DFT results

We ran HSE06 with spin–orbit coupling on the junction between Ga0.625Al0.375N and GaN, strained to AlN (0001) and found that its conduction band offset ΔEc (positive if lower in Ga0.625Al0.375N) is -0.449 eV, its computed energy gap of Ga0.625Al0.375N is 4.133 eV and its computed energy gap of GaN is 3.325 eV.
When the junction between Al0.1875In0.8125Sb and InSb0.8125As0.1875, strained to Al0.1875In0.8125Sb (001) is calculated with HSE06 with spin–orbit coupling (remark: a layer has next to no gap), the conduction band offset ΔEc (positive if lower in Al0.1875In0.8125Sb) is -0.439 eV, the valence band offset ΔEv (positive if lower in InSb0.8125As0.1875) is -0.023 eV, the computed energy gap of Al0.1875In0.8125Sb is 0.423 eV and the computed energy gap of InSb0.8125As0.1875 is -0.038 eV.
We ran HSE06 with spin–orbit coupling on In0.3125Al0.6875P/Zn0.25Mg0.75S0.875Te0.125 on Ge(110) (remark: this method failed a lab check: barrier for electrons) and found that its conduction band offset ΔEc (positive if lower in In0.3125Al0.6875P) is 0.224 eV.
When the junction between InP and Hg0.4375Zn0.5Mg0.0625Se, strained to InP (110) is calculated with HSE06 with spin–orbit coupling (remark: this method failed a lab check: barrier for electrons), the conduction band offset ΔEc (positive if lower in InP) is -0.485 eV.